First-principles data

| formula | case | method | remark | result |
|---|---|---|---|---|
| P + Hf system (two neutral atoms in free space) | lowest potential curve found, separated-atom asymptote set to zero | scalar-relativistic r2SCAN | not checked against measurements; lacks spin-orbit coupling, which matters here | interatomic potential energy U(r) at r = 1.5 Å 11.29 eV; interatomic potential energy U(r) at r = 1.6 Å 5.764 eV; interatomic potential energy U(r) at r = 1.8 Å -0.829 eV; interatomic potential energy U(r) at r = 2 Å -3.432 eV |
| Fe + Ag system (two neutral atoms in free space) | lowest potential curve found, separated-atom asymptote set to zero | scalar-relativistic Hartree-Fock | not checked against measurements | interatomic potential energy U(r) at r = 0.7 Å 572.1 eV; interatomic potential energy U(r) at r = 0.8 Å 335.7 eV; interatomic potential energy U(r) at r = 0.9 Å 207.8 eV; interatomic potential energy U(r) at r = 1 Å 134.2 eV; interatomic potential energy U(r) at r = 1.1 Å 89.67 eV; interatomic potential energy U(r) at r = 1.2 Å 60.35 eV |
| Na + Tl system (two neutral atoms in free space) | lowest potential curve found, separated-atom asymptote set to zero | scalar-relativistic PBE0 | not checked against measurements; lacks spin-orbit coupling, which matters here | interatomic potential energy U(r) at r = 1.5 Å 15.41 eV; interatomic potential energy U(r) at r = 1.6 Å 10.71 eV; interatomic potential energy U(r) at r = 1.8 Å 5.342 eV; interatomic potential energy U(r) at r = 2 Å 2.532 eV; interatomic potential energy U(r) at r = 2.2 Å 1.038 eV; interatomic potential energy U(r) at r = 2.4 Å 0.238 eV |
| P + La system (two neutral atoms in free space) | lowest potential curve found, separated-atom asymptote set to zero | scalar-relativistic r2SCAN | not checked against measurements; r2SCAN's free La atom has a configuration that isn't the lowest in CCSD(T) | interatomic potential energy U(r) at r = 1.6 Å 10.67 eV; interatomic potential energy U(r) at r = 1.8 Å 1.783 eV; interatomic potential energy U(r) at r = 2 Å -2.293 eV; interatomic potential energy U(r) at r = 2.2 Å -3.844 eV |
| Tc + Ru system (two neutral atoms in free space) | lowest potential curve found, separated-atom asymptote set to zero | scalar-relativistic r2SCAN | not checked against measurements | interatomic potential energy U(r) at r = 0.7 Å 913.3 eV; interatomic potential energy U(r) at r = 0.8 Å 531.3 eV; interatomic potential energy U(r) at r = 0.9 Å 308.2 eV |
| Al + Ni system (two neutral atoms in free space) | lowest potential curve found, separated-atom asymptote set to zero | scalar-relativistic CCSD(T) | not checked against measurements | interatomic potential energy U(r) at r = 0.2 Å 6965.2 eV; interatomic potential energy U(r) at r = 0.25 Å 4443.3 eV; interatomic potential energy U(r) at r = 0.3 Å 2902.0 eV; interatomic potential energy U(r) at r = 0.35 Å 1956.9 eV; interatomic potential energy U(r) at r = 0.4 Å 1366.6 eV; interatomic potential energy U(r) at r = 0.45 Å 980.3 eV |
| C + Br system (two neutral atoms in free space) | lowest potential curve found, separated-atom asymptote set to zero | scalar-relativistic ωB97M-V | not checked against measurements | interatomic potential energy U(r) at r = 0.125 Å 9937.1 eV; interatomic potential energy U(r) at r = 0.15 Å 7158.9 eV; interatomic potential energy U(r) at r = 0.2 Å 4100.6 eV; interatomic potential energy U(r) at r = 0.25 Å 2613.9 eV; interatomic potential energy U(r) at r = 0.3 Å 1791.7 eV; interatomic potential energy U(r) at r = 0.35 Å 1245.8 eV |
| Na + Cu system (two neutral atoms in free space) | lowest potential curve found, separated-atom asymptote set to zero | scalar-relativistic MP2 | not checked against measurements | interatomic potential energy U(r) at r = 1.8 Å 0.457 eV; interatomic potential energy U(r) at r = 2 Å -0.669 eV; interatomic potential energy U(r) at r = 2.2 Å -1.210 eV |